DFT results

crystal  space group  method  result
SiOSe  P21/c  r2SCAN with the gap of HSE06, with independent particles  film extinction coefficient at 193 nm 0.37; index of refraction of the film at 193 nm 2.65
SrPt2As2  Pbcn  hybrid DFT (HSE06)  calculated minimum direct energy gap 1.21 eV; D_calc 9.51 g cm⁻³; E_hull (compound itself excluded from the hull) 18 meV atom⁻¹